Computed values

crystal  space group  system  functional  remark  result
orthorhombic Hf<sub>4</sub>CN  Cmmm, No. 65  -  MS1  -  formation energy per atom -0.94 eV/atom
δ-SnAu  P6<sub>3</sub>/mmc, No. 194  biaxial ε<sub>∥</sub> = -2.4%, (0001) plane  PBEsol  doubtful  energy difference ΔE with respect to the unstrained lattice 13.54 meV atom⁻¹
beta-Sn  I4<sub>1</sub>/amd, No. 141  -  PET-MAD-S 1.6 (machine-learned potential)  -  lowest q = 0 optical phonon frequency ν<sub>opt</sub> (minus sign if imaginary) 40.62 1/cm
Sn5S2Se3  Immm  -  r²SCAN  -  theoretical VBM–CBM gap 0.00 eV